{"formula": "the reaction CHCCHCHCHCC* → CCCHCHCHCC* + H* on Rh(100)", "xc": "harmonic transition-state theory on rev-vdW-DF2", "remark": "this method missed its lab check on barriers", "log10 kf(200 °C) in s⁻¹": 4.7, "log10 kf(300 °C) in s⁻¹": 6.2, "log10 kf(400 °C) in s⁻¹": 7.3, "lg(k_rev/s⁻¹) at 300 °C, site-normalised, unit coverages": 7.3}